Simulation summary

[HSE06] Al₂Ga₄Sb₅As in C222, No. 21 (remark: doubtful: the cell and its end members may not have kept one structure): alloy formation enthalpy from the F222 parent compounds Ga₂AlSb₃ and Ga₂AlAs₃ = 12.99 meV atom⁻¹